GLLB-SC gives Pt₂S₆Sn (#162) (+1% biaxial strain in the (0001) plane) a theoretical energy band gap of 1.17 eV. WC predicts that GeO₈TiZr₂ (#8) (+1% biaxial strain in the (100) plane) has a theoretical energy band gap of 3.11 eV. GGA-PBE gives NaNdO₂ (#141) (remark: not the ground state; doubtful: the gap is so narrow that the bands may be crossed or inverted) a theoretical energy band gap of 0.13 eV. GLLB-SC predicts that ordered Sr₀.₅Ca₀.₅TiO₃ (#65) has a theoretical energy band gap of 3.96 eV.